DFT results

According to r2SCAN+rVV10, polar orthorhombic (Pca21) HfO2 with Sc on 12.5% of the cation sites and compensating vacancies on 3.12% of the O sites ((111) film at +2% biaxial strain, one quasi-random Hf28Sc4O62 cell, uniform polarization reversal with oxygen crossing the cation planes, through Pbcm) has a mean travel of the anions relative to the cations of 0.732 Å and an effective charge of an anion over its travel of -2.01 e.

According to r2SCAN+rVV10, Ca-Ge co-doped wurtzite GaN with 12.5% Ca and 12.5% Ge on the cation sites (σ = 0, Ga36Ca6Ge6N48 SQS (one configuration), homogeneous P reversal, wurtzite → h-BN-like → inverted wurtzite) has a mean travel of the anions relative to the cations of 1.270 Å and an effective charge of an anion over its travel of -3.00 e.

According to r2SCAN+rVV10, polar orthorhombic Hf0.5Zr0.5O2 (space group Pca2_1) with 3.12% of the cations replaced by Sc and 3.12% by P (σ = 0, Hf15Zr15ScPO64 SQS (one configuration), homogeneous P reversal through Pbcm, O anions traversing the metal planes) has a mean travel of the anions relative to the cations of 0.757 Å and an effective charge of an anion over its travel of -2.06 e.

According to r2SCAN+rVV10, wurtzite GaN with Mg on 6.25% of the cation sites and Mo on 2.08% of the cation sites (stress-free, one quasi-random Ga44Mg3MoN48 cell, uniform polarization reversal through the layered hexagonal structure) has a mean travel of the anions relative to the cations of 1.268 Å and an effective charge of an anion over its travel of -2.99 e.